First-principles data

Calculations on LaMnN2 (C2) with r²SCAN yield a mass density of 6.20 g/cm^3, a cohesive energy per atom of 5.30 eV per atom and a DOS at E$_{F}$ of 0.15 per eV per atom.

Calculations on S$_{2}$Br$_{2}$ (Aea2, #41) with r²SCAN+rVV10 yield a mass density of 2.70 g/cm^3, a decomposition energy ΔE$_{d}$ (compound minus competing phases) of 61 meV per atom and a cohesive energy per atom of 2.27 eV per atom.

Calculations on WBe4C3 (P63/mmc) with r²SCAN yield a mass density of 7.03 g/cm^3, a decomposition energy ΔE$_{d}$ (compound minus competing phases) of 18 meV per atom and a cohesive energy per atom of 5.99 eV per atom.

With r²SCAN, we obtain for Mn2ZnGa (P4/mmm) a mass density of 7.24 g/cm^3 and a DOS at E$_{F}$ of 0.46 per eV per atom.

Calculations on spinel MnSc$_{2}$Se$_{4}$ with r²SCAN yield a mass density of 4.45 g/cm^3, a decomposition energy ΔE$_{d}$ (compound minus competing phases) of -4 meV per atom and a cohesive energy per atom of 4.74 eV per atom.

Measurements on Mg3As2 (phase not stated) find a density of 3.148 g/cm³ (298 K, cubic). Calculations on beta-Mg$_{3}$As$_{2}$ with r²SCAN yield a mass density of 3.49 g/cm^3 and a cohesive energy per atom of 2.94 eV per atom.

Calculations on CsTlLuF5 (C2221) with PBE yield a mass density of 6.10 g/cm^3, a decomposition energy ΔE$_{d}$ (compound minus competing phases) of 21 meV per atom and a cohesive energy per atom of 4.73 eV per atom.

Calculations on CsBaP (F-43m, #216) with r²SCAN yield a mass density of 3.98 g/cm^3, a decomposition energy ΔE$_{d}$ (compound minus competing phases) of 179 meV per atom and a cohesive energy per atom of 2.75 eV per atom.

With r²SCAN, we obtain for CrB$_{3}$S$_{6}$ (P6$_{3}$/m, #176) a mass density of 2.33 g/cm^3, a decomposition energy ΔE$_{d}$ (compound minus competing phases) of 26 meV per atom and a cohesive energy per atom of 4.58 eV per atom.

Calculations on CaFe$_{2}$AsN (Cmcm, #63) with PBEsol yield a mass density of 6.18 g/cm^3 and a DOS at E$_{F}$ of 0.60 per eV per atom.

In the lab, Cr2AlC (P63/mmc) shows a density of 5.24 g/cm³ (211 MAX phase). Calculations on Cr2AlC MAX phase (P63/mmc) with PBE yield a mass density of 5.32 g/cm^3, a decomposition energy ΔE$_{d}$ (compound minus competing phases) of -58 meV per atom, a cohesive energy per atom of 5.07 eV per atom and a DOS at E$_{F}$ of 0.67 per eV per atom.

With r²SCAN, we obtain for AgBaF5 (P-1) a mass density of 4.47 g/cm^3, a decomposition energy ΔE$_{d}$ (compound minus competing phases) of 31 meV per atom and a cohesive energy per atom of 3.82 eV per atom.

With r²SCAN+U, we obtain for LiV2O4 (Fd-3m) a mass density of 4.11 g/cm^3, a decomposition energy ΔE$_{d}$ (compound minus competing phases) of 23 meV per atom and a DOS at E$_{F}$ of 0.07 per eV per atom.

In the lab, MoNCl3 (P-1) shows a density of 2.93 g/cm³ (X-ray density). Calculations on MoNCl$_{3}$ (P-1, #2) with r²SCAN+rVV10 yield a mass density of 2.93 g/cm^3, a decomposition energy ΔE$_{d}$ (compound minus competing phases) of 123 meV per atom and a cohesive energy per atom of 3.84 eV per atom.

Calculations on CoVO$_{4}$ (Imma, #74) (no spin) with r²SCAN+U yield a mass density of 5.14 g/cm^3.

Calculations on Li$_{2}$CuN (Pnma, #62) with r²SCAN+rVV10 yield a mass density of 3.62 g/cm^3, a decomposition energy ΔE$_{d}$ (compound minus competing phases) of 17 meV per atom and a cohesive energy per atom of 3.40 eV per atom.

Calculations on Ba$_{3}$Cd$_{2}$O$_{3}$S$_{2}$ (R3m, #160) with r²SCAN yield a mass density of 5.29 g/cm^3 and a cohesive energy per atom of 4.32 eV per atom.

Experimentally, BiSeI (Pnma) has a density of 7.16 g/cm³ (298 K, X-ray). Calculations on BiSeI (P3m1, #156) with r²SCAN+rVV10 yield a mass density of 6.63 g/cm^3, a decomposition energy ΔE$_{d}$ (compound minus competing phases) of 9 meV per atom and a cohesive energy per atom of 2.72 eV per atom.

Calculations on Sr$_{2}$TeI$_{2}$ (P-3m1, #164) with r²SCAN+rVV10 yield a mass density of 4.41 g/cm^3, a decomposition energy ΔE$_{d}$ (compound minus competing phases) of 9 meV per atom and a cohesive energy per atom of 3.83 eV per atom.

Calculations on LaYCoAlO$_{6}$ (Pc, #7) with r²SCAN+U yield a mass density of 6.40 g/cm^3 and a decomposition energy ΔE$_{d}$ (compound minus competing phases) of 33 meV per atom.

When NaAlO2 (Pna21) is measured, the density is 2.754 g/cm³ (orthorhombic). Calculations on β-NaAlO$_{2}$ with PBEsol yield a mass density of 2.75 g/cm^3.

With r²SCAN+U, we obtain for Cs$_{2}$Co$_{2}$O$_{5}$ (R-3m, #166) a mass density of 4.51 g/cm^3 and a decomposition energy ΔE$_{d}$ (compound minus competing phases) of 131 meV per atom.

Calculations on Cu$_{3}$MnSeS$_{3}$ (R3m, #160) with r²SCAN+rVV10 yield a mass density of 4.42 g/cm^3, a decomposition energy ΔE$_{d}$ (compound minus competing phases) of 66 meV per atom and a cohesive energy per atom of 3.89 eV per atom.

With rev-vdW-DF2, we obtain for OsN$_{2}$Br$_{2}$ (Fmm2, #42) a mass density of 5.68 g/cm^3 and a decomposition energy ΔE$_{d}$ (compound minus competing phases) of 505 meV per atom.

Measurements on WSe2 (P63/mmc) find a cohesive energy of 5.13 eV per atom (heats of formation). Measurements on WSe2 (hexagonal, P63/mmc) find a density of 9 g/cm³. Calculations on WSe$_{2}$ (Pnma, #62) with PBE yield a mass density of 7.56 g/cm^3, a decomposition energy ΔE$_{d}$ (compound minus competing phases) of 92 meV per atom, a cohesive energy per atom of 5.02 eV per atom and a DOS at E$_{F}$ of 0.15 per eV per atom.

In the lab, Na2SeO4 (Fddd) shows a density of 3.213 g/cm³ (orthorhombic, 290.55 K). With PBE, we obtain for Na$_{2}$SeO$_{4}$ (Fddd, #70) a mass density of 3.06 g/cm^3, a decomposition energy ΔE$_{d}$ (compound minus competing phases) of -117 meV per atom and a cohesive energy per atom of 3.83 eV per atom.

With r²SCAN+U+rVV10, we obtain for Cs$_{3}$FeCl$_{5}$ (I4/mcm, #140) a mass density of 3.48 g/cm^3 and a decomposition energy ΔE$_{d}$ (compound minus competing phases) of 14 meV per atom.

Calculations on YMgRh$_{4}$Bi$_{2}$ (P4/mmm, #123) with r²SCAN yield a mass density of 10.91 g/cm^3, a cohesive energy per atom of 4.44 eV per atom and a DOS at E$_{F}$ of 0.57 per eV per atom.

With PBE, we obtain for La$_{2}$Pt$_{2}$In (P4/mbm, #127) a mass density of 10.35 g/cm^3, a decomposition energy ΔE$_{d}$ (compound minus competing phases) of 3 meV per atom, a cohesive energy per atom of 5.42 eV per atom and a DOS at E$_{F}$ of 0.66 per eV per atom.

Calculations on TiFeAs (P4/nmm) with r²SCAN yield a mass density of 6.90 g/cm^3, a decomposition energy ΔE$_{d}$ (compound minus competing phases) of 26 meV per atom, a cohesive energy per atom of 4.75 eV per atom and a DOS at E$_{F}$ of 0.26 per eV per atom.

In experiments on ZnMoO4 (P-1), the density is 4.34 g/cm³. With r²SCAN, we obtain for ZnMoO$_{4}$ (F-43m, #216) a mass density of 2.45 g/cm^3 and a cohesive energy per atom of 5.02 eV per atom.

With PBE, we obtain for Cr3Mn4C3 (P63mc) (no spin) a mass density of 7.55 g/cm^3, a cohesive energy per atom of 5.24 eV per atom and a DOS at E$_{F}$ of 0.94 per eV per atom.